Computed values

At the DFT (r2SCAN) level, interstitial H near the interface of amorphous SiO2 on amorphous InGaZnO4 (model 2) (2.0 Å into the amorphous SiO2 from interface 2, bonded to 1 O at charge +1, bonded to 1 Ga + 1 In at charge -1) (remark: one site in one model; shallow levels aren't counted) shows a stable charge state across the a-InGaZnO4 band gap of 1 e. According to hybrid DFT (HSE06), H interstitial near the amorphous Al2O3/amorphous InGaZnO4 interface (distance to interface 1 = 1.7 Å, in a-InGaZnO4, CN(O) = 1 at q = +1, CN(Ga) = 1 and CN(In) = 1 at q = -1) (remark: one site in one model; shallow levels aren't counted) has a stable charge state across the a-InGaZnO4 band gap of 1 e.